Computed values

## gaseous Ga(NMe2), name: (dimethylamido)gallium
ωB97X-D3(BJ) results
Hirshfeld charge on the Ga atom: 0.22 e
Hirshfeld charge on the dimethylamido ligand: -0.22 e

## crystalline germanium (Fd-3m) with 3.4×10²⁰ cm⁻³ of bismuth impurities occupying 0.781% of the lattice sites, periodic array of neutral dopants, at the undoped r2SCAN lattice, no spin-orbit coupling, conduction band edge taken at L
r²SCAN results
remark: not checked against measurements
dopant scattering potential for electrons (rms matrix element times cell volume, between states 0.96 Å⁻¹ apart and 0.02 eV from the band edge): 34 eV Å³

## gas-phase reaction Zn(acac)2(PH3) → Zn(acac)2 + PH3, acac: acetylacetonato
CCSD(T)//PBE0-D3(BJ) results
remark: not checked against measurements; a ligand is only loosely held
bond dissociation enthalpy at 298 K: 11.7 kJ/mol

## layered hexagonal (held flat) Al0.67Sc0.33N with Y on 4.17% of the cation sites, stress-free, one quasi-random Al30Sc16Y2N48 cell
r2SCAN+rVV10 results
mean Bader charge of Al: 2.51 e
mean Bader charge of Sc: 1.88 e
mean Bader charge of Y: 1.95 e
mean Bader charge of N: -2.27 e

## gaseous Ti(SH)3, name: tris(sulfanyl)titanium
ωB97M-V//ωB97X-D3(BJ) results
remark: not checked against measurements; unsure, as CCSD(T) disagrees
vertical ionization energy: 8.36 eV
adiabatic ionization energy: 8.00 eV

## cyclo[C(CH2)CHCHCHCH] adsorbed on Si-terminated HfSi(210) (axes b < c < a)
rev-vdW-DF2 results
zero-point energy change on adsorption: 0.06 eV
net Bader charge on the adsorbate: -1.12 e
work function change on adsorption (one adsorbate per 1.07 nm²): -0.35 eV
highest harmonic wavenumber of the adsorbate: 3155 cm-1

## indium bismuthide [P4/nmm], r2SCAN structure
r2SCAN with spin–orbit coupling + Boltzmann transport with a constant relaxation time results
remark: the same calculation in r2SCAN missed its lab check on Hall coefficients for a constant mean free path; without dispersion, so weakly bound layers or chains may lie too far apart; the mean Hall coefficient's sign depends on the scattering that is assumed
ordinary weak-field Hall coefficient at 295 K (negative if electron-like) (field along a): 39.1 ×10⁻¹⁰ m³/C
ordinary weak-field Hall coefficient at 295 K (negative if electron-like) (field along c): -0.129 ×10⁻¹⁰ m³/C
ordinary weak-field Hall coefficient at 295 K (negative if electron-like) (averaged over directions): 26.1 ×10⁻¹⁰ m³/C

## monoclinic HfO2 [P21/c], As on Hf's site, charge -2, spin 1/2, about C1 symmetry, nucleus: O with 3 Hf at 2.05 to 2.14 Å, 2.37 Å from the atom with the most spin
HSE results
remark: this charge is never the stable one
isotropic ¹⁷O hyperfine coupling a: -26.2 MHz
axial ¹⁷O hyperfine coupling b (A∥ = a + 2b): -5.25 MHz
quadrupole coupling eQVzz/h of ¹⁷O: 0.86 MHz
field-gradient asymmetry η: 0.79
net spin on the atom (in its Voronoi cell): 0.045 electrons
net s spin on the atom (in its PAW sphere): 0.003 electrons

## protolytic ligand substitution of WCl5(g) with CH3CH(CH3)OH(g) that produces W(CH3CH(CH3)O)Cl4(g) and releases HCl(g)
transition-state theory with Eckart tunneling on PBE0-D3(BJ)//ωB97X-D3(BJ) results
remark: the same calculation in ωB97M-V missed its lab check on rates; overstated, as the saddle lies below the reactants; strong spin-orbit coupling is left out
log10 of the rate constant in cm³ molecule⁻¹ s⁻¹ (100 °C, high-pressure limit): -12.7
log10 of the rate constant in cm³ molecule⁻¹ s⁻¹ (200 °C, high-pressure limit): -13.2
log10 of the rate constant in cm³ molecule⁻¹ s⁻¹ (300 °C, high-pressure limit): -13.5
log10 of the rate constant in cm³ molecule⁻¹ s⁻¹ (400 °C, high-pressure limit): -13.7

## amorphous gallium-zinc oxide (1:1 Ga:Zn), O atom (bonded to 2 Ga and 1 Zn; 2.89 Å from the defect) at an O vacancy (charge 0; the missing O was bonded to 2 Ga and 1 Zn; nearest metals Zn at 1.6 Å, Ga at 1.6 Å, Ga at 2.7 Å, Zn at 3.7 Å and Ga at 3.7 Å)
r²SCAN results
remark: not checked against measurements; a learned potential made the glass; with the core hole its sign may differ
initial-state O 1s binding-energy shift (relative to its element's mean in the defect-free film): 0.35 eV
initial-state O 1s binding-energy shift (relative to the same atom without the defect): 0.20 eV

## a-Si3N4 with an areal density of 4.3 per nm² for NH2 and 4.3 per nm² for NH, reaction N-H* + TaCl5 → N-TaCl4* + HCl, 1.16 nm² cell
rev-vdW-DF2//r2SCAN+rVV10 results
remark: not checked against measurements; its edge-sharing tetrahedra may be unusually reactive; one patch of a glass that a learned potential made; the adsorbed by-product has given its proton to another atom; the slab has a lower form
reaction energy (from the separated reactants to the adsorbed products): -1.39 eV
desorption energy of the gaseous product: 0.78 eV

## wurtzite AlN with Mg on 16.7% of the cation sites and Si on 16.7% of the cation sites, (0001) film at -3% biaxial strain, one quasi-random Al32Mg8Si8N48 cell
r2SCAN+rVV10 results
remark: not checked against measurements
lattice constant a: 3.023 Å
lattice constant c: 5.068 Å